CoNi4 [I4/m]
functional: DFT (r2SCAN)
volume: 10.5 Å³ per atom

TlAg2NbSe4 [I-42m]
functional: HSE06+D3
calculated band gap: 0.76 eV

Lu3B3N [P-3m1]
functional: DFT (r2SCAN)
net magnetic moment: 0.00 μB per atom

HgZnSiSe4 [I-4]
functional: r2SCAN+rVV10
density: 5.70 g/cm³
energy above competing phases: 11 meV/atom
cohesive energy: 3.10 eV/atom

β-Nb2C
functional: DFT (r2SCAN)
density: 7.80 g/cm³
energy above competing phases: 21 meV/atom
cohesive energy: 7.40 eV/atom
states at Fermi level: 0.37 per eV per atom
measured: Nb2C (hexagonal, P63/mmc): cohesive energy 8.1 eV per atom (atomization energy from thermochemical data at 298 K); Nb2C (phase not stated): density 7.8 g/cm³

RbAgCdTe2 [Pnma], (001) surface
functional: r2SCAN+rVV10
surface energy: 0.38 J/m²

Ga2Si2O7 [C2/c], temperature: 300
functional: DFT (r2SCAN)
mean lattice thermal conductivity with one isotope of each element at 300 K by the Boltzmann equation in r2SCAN: 12.78 W/(m K)
share of the heat-carrying phonons' scattering that is by four-phonon collisions at 300 K by the Boltzmann equation in r2SCAN: 8.5 %
free path beyond which half of the heat is carried at 300 K by the Boltzmann equation in r2SCAN: 109.9 nm

Ir3AlSi3 [P41212]
functional: DFT (r2SCAN)
bulk modulus: 164 GPa